DFT results

rev-vdW-DF2 predicts that the reaction Hf(cyclo[CCHCHCHCH])(NH)Cl* → Hf(NH)Cl* + cyclo[CCHCHCHCH]* on Hf/N-terminated HfN(100) (remark: the saddle has no imaginary mode on a rigid slab; a much lower path may exist; DFT didn't follow the whole path) has a breaking Hf-C bond distance at the TS of 2.45 Å, a net Bader charge on the adsorbate in the activated complex of -1.56 e and a ΔZPE‡ (forward) of -0.11 eV.